First-principles data

At the HSE06 hybrid DFT level, TlCa2SbSe4 (Cmmm) shows a calculated energy band gap of 0.23 eV.

At the r2SCAN meta-GGA level, SrRuBH (P4/nmm) shows a calculated energy band gap of 0.00 eV.